YLuO₃ (P3m1, No. 156), (112̄0) facet, 7.2-Å-thick slab | BLYP (remark: doubtful: it includes the strain energy of another functional's geometry) | surface energy: 1.26 J/m²